Q: What does Boltzmann equation in the hybrid HSE06 give for spinel disodium tungstate?
A: The share of the lattice thermal conductivity that is tunnelling between modes at 300 K by the Boltzmann equation in HSE06 is 16.43 %, the ratio of the best direction's lattice thermal conductivity to the worst's at 300 K by the Boltzmann equation in HSE06 is 1.00, the lattice thermal conductivity in HSE06 at 300 K in the worst direction is 1.74 W/(m K), the mean width of the phonons, as a share of their frequency, at 300 K by the Boltzmann equation in HSE06 is 4.09 % and the mean lattice thermal conductivity at 300 K by the Boltzmann equation in HSE06 is 1.74 W/(m K).

Q: What does r²SCAN+rVV10 give for Cd1 In2 Po4 (I$\bar{4}$)?
A: The volume is 37.8 Å³ per atom.